Crystal	Case	Functional	Remark	Transition level above valence band of amorphous Si3N4 (+1/0) [eV]
phosphorus substituting for a threefold-coordinated silicon atom bonded to three nitrogen atoms close to the interface of SiO₂ on Si₃N₄	depth in a-Si₃N₄ = 2.0 Å, relative to interface 1	HISS	one site in one model; the glass itself may hold the carrier; the same calculation in HSE06 missed its lab check	0.64